- a-HfAl₂O₅, one H2O molecule, in the limiting constriction of one cell, whose centre lies 1.73 Å from the nearest atom of the undistorted network, shortest contact 1.30 Å for H···O: r2SCAN+rVV10 (remark: not checked against measurements; a learned potential made the glass; for the intact gas, which may also react with the glass) energy barrier for permeation from the gas phase to the highest saddle point on the most favourable path through the glass 1.30 eV, zero-point contribution to the permeation barrier 0.13 eV
- indium gallium oxide (amorphous, 1 In per 1 Ga), In atom (neighbours O at 2.01, 2.06, 2.09, 2.27 and 2.54 Å; nearest metal Ga at 3.30 Å; 3.92 Å from the defect) at an O vacancy holding one H (charge 0; as H on metal; the missing O was bonded to 1 In and 2 Ga; nearest metals In at 1.6 Å, Ga at 2.0 Å, Ga at 2.7 Å, Ga at 3.5 Å and In at 3.7 Å): HSE06 on r2SCAN geometries (remark: a learned potential made the glass; this form is never the stable one in HSE06) atomic s spin population ρ_s in the PAW sphere 0.002 electrons, spin-up minus spin-down p occupancy of the atom's PAW sphere 0.001 electrons, d-orbital spin population in the atom's PAW sphere 0.001 electrons
- interstitial O solute at the asymmetric 52.2° Σ75 (3 -4 0)/(2 -11 10) boundary in fcc Cu, MLIP stability rank 3/96 (rank 1 most stable), solute coverage 1.04 atoms/nm²: LAK + Landauer transport (remark: the same calculation in r2SCAN missed its lab check on pure metals' clean boundaries; may depend on the cell's size) change in specific resistance relative to the clean grain boundary 0.121 fΩ m², specific resistance 0.322 fΩ m², mean electron reflection probability 27.3 %, ballistic Landauer conductance per unit area 0.8476 ×10¹⁵ S/m²
- wurtzite-type Zn₀.₆₇Mg₀.₃₃O with calcium substituted on 4.17% of the cation sites, zero stress, one Zn₃₀Mg₁₆Ca₂O₄₈ special quasirandom structure (SQS): r2SCAN+rVV10 (remark: not checked against measurements) kt² 15.6 %
- Si, C–Ge complex (Cᵢ–Ge(Si)), charge +1, Cs symmetry, local vibrational mode: the 2nd highest of 2: r2SCAN fractional contribution of the defect's carbon atom to the kinetic energy of the mode 0.79, squared amplitude of the normalized mass-weighted eigenvector on a Si atom 1.84 Å from the defect C 0.09, squared amplitude of the normalized mass-weighted eigenvector on a Si atom 1.77 Å from the defect C 0.07, squared amplitude of the normalized mass-weighted eigenvector on a Si atom 1.85 Å from the defect C 0.06, tilt of the defect C atom's oscillation direction away from ⟨111⟩ 6 deg
- a-InGaZnO (In:Ga:Zn = 1:2:1), Ga atom (bonded to 4 O; 4.00 Å from the defect) at an O vacancy (charge 0; the missing O was bonded to 3 Ga; nearest metals Ga at 1.5 Å, Ga at 1.7 Å, Ga at 2.6 Å, Ga at 3.4 Å and Zn at 3.4 Å): r2SCAN (remark: not checked against measurements; a learned potential made the glass; with the core hole its sign may differ) Ga 1s binding energy shift in the initial-state approximation, relative to the Ga mean in the pristine film -0.37 eV, initial-state Ga 1s core-level binding energy shift relative to the same atom in the defect-free structure -0.09 eV
- clean α-Al₂O₃(0001), O atom (bonded to N, and to Al of the surface) of intact adsorbed N2O, surface concentration Γ = 0.73 nm⁻²: r2SCAN on r2SCAN+rVV10 geometries (remark: less sure, as electrons probably drifted into a level that the hole pulls down) net Bader charge of the core-ionized oxygen atom, core-hole charge included -0.30 e, Bader electron gain ΔN of the adsorbate in response to core ionization (overestimates the transferred charge) 0.30
- amorphous SiO2 with 2.1 OSiMe3 and 2.1 OH per nm², F atom (bonded to Si of the surface) of reacted MoF6 (split into CH3F5Mo (with CH3 from the slab, with no bond to the surface) and F (on Si)), surface concentration Γ = 0.69 nm⁻²: HSE06 ΔSCF on r2SCAN+rVV10 geometries (remark: not checked against measurements; one small patch, and a learned potential made the glass; the surface is metastable, as it has a lower form; other products may be lower) F 1s core-electron binding energy shift (ΔCEBE) relative to F bound to Mo in an isolated MoF₆ molecule -1.67 eV